An O atom (bonded to 4 In; to 4 In and 1 Zn without the defect; 2.67 Å from the defect) at an O vacancy (charge 0; the missing O was bonded to 2 In and 1 Ga; nearest metals Ga at 1.6 Å, In at 1.8 Å, In at 2.4 Å, Ga at 3.3 Å and Zn at 3.4 Å) in amorphous InGaZnO4 generated with a cooling rate of 3 K/ps was studied in r2SCAN (remark: not checked against measurements; a learned potential made the glass; with the core hole its sign may differ), where its O 1s XPS binding energy shift (initial-state approximation) referenced to the mean of all O sites in the defect-free film equals -0.11 eV and its ΔEB(O 1s, initial state) with respect to the same site in the defect-free cell equals -0.18 eV.